Calculated properties

| crystal | symmetry | system | theory | remark | result | lab value |
|---|---|---|---|---|---|---|
| EuGe2 (europium digermanide) | #191 | - | PBE | - | net magnetization 2.3 Bohr magnetons per atom | - |
| WSnS2Se2 | #156 | - | PW91 | - | D(E) averaged from about 0.2 eV below to about 0.2 eV above E_F 0.236 states/eV per atom | - |
| HfMoSe2Te2 | #10 | - | r²SCAN | - | crystallographic density D_x 7.244 g/cc; mean nearest-neighbor separation 2.659 angstrom; a 6.298 angstrom; b lattice parameter 3.632 angstrom; unit cell dimension c 6.899 angstrom; angle between the a and c axes of the conventional cell 92.98 degrees | - |
| ZrSi3O8 | Fmm2 | - | HSE06@PBE | - | theoretical band gap 6.5 eV | - |
| GaSb (gallium antimonide) | #225 | - | MACE-MPA-0 (machine-learned potential) | doubtful: it includes the strain energy of another functional's geometry | energy difference ΔE with respect to the P4/nmm phase -92.59 meV atom⁻¹ | - |
| Pb2CdSn3Te6 | #123 | +1% [110] uniaxial strain | PBEsol | - | a 4.473 angstrom; unit cell dimension c 18.78 angstrom; crystallographic density D_x 7.284 g/cc; mean nearest-neighbor separation 3.078 angstrom; shortest Sn nearest-neighbour distance 3.050 angstrom; distance from Sn to its farthest first-shell neighbor 3.184 angstrom | - |
| Ag3Au3Pb2 | #160 | at the lattice parameters of Ag3Au3Sn2 | PBEsol | - | theoretical band gap 0.0 eV | - |
| CsSbP2O8 | P-3 | -0.8% uniaxial strain along [0001] | MACE-MPA-0 (machine-learned potential) | - | strain energy 0.142 meV atom⁻¹; uniaxial tensile stress (negative in compression) -0.348 GPa | - |
| Sn4S5Se3 | #8 | +0.8% [100] uniaxial strain | MACE-MPA-0 (machine-learned potential) | - | strain energy 0.277 meV atom⁻¹; uniaxial tensile stress (negative in compression) 0.441 GPa | - |
| In3Ga2AlN6 | #8 | pressure: 8 GPa | PBE | - | distance from Al to its farthest first-shell neighbor 1.971 angstrom; volumetric strain -4.847 % | - |
| Ba3Ti2SnO9 | #35 | -1.2% [010] uniaxial strain | r²SCAN | - | strain energy 1.771 meV atom⁻¹; uniaxial tensile stress (negative in compression) -3.345 GPa | - |
| NbNiSi2 | I-4m2 | on the lattice of NbNiAl2 | PBEsol | - | theoretical band gap 0.0 eV | - |
| Ni3Sn2Bi2 | Cm | - | SevenNet-0 (machine-learned potential) | - | atomic volume 20 A^3/atom | - |
| LaAlSi | #109 | - | PBE+D3 | - | atomic volume 22 A^3/atom | - |
| FePt2Ni | #156 | - | r²SCAN | - | formation energy from the elements -0.1 eV/atom | - |
| cerussite (lead carbonate) | #62 | - | HSE06@PBE | - | theoretical min. direct gap 4.657 eV | band gap 4.4 eV |
| CdHgS2 | #160 | (0001) in-plane biaxial strain of -1.2% | r²SCAN | - | strain perpendicular to the (0001) plane 1.137 % | - |
| Cd2Hg5S7 | #160 | - | PET-MAD-S 1.6 (machine-learned potential) | - | atomic volume 26 A^3/atom | - |
| LaRhPb3 | I4mm | - | PBE | - | atomic volume 29 A^3/atom | - |
| K2NiO2 | I4/mmm | - | PW91 | - | net magnetization 0.4 Bohr magnetons per atom | - |
| LaCu2Si2 | #139 | +1.5% [110] uniaxial strain | PBE | - | D(E) averaged from about 0.2 eV below to about 0.2 eV above E_F 0.294 states/eV per atom | - |
| La2MoN2O2 | #187 | - | PBEsol | - | net magnetization 0.2 Bohr magnetons per atom | - |
| HfTa3C4 | #221 | pressure: 2.5 GPa | PBE | - | atomic volume 11 A^3/atom | - |
| Al2Ga2SiO8 | #12 | - | SevenNet-0 (machine-learned potential) | - | bulk modulus K 171 GPa | - |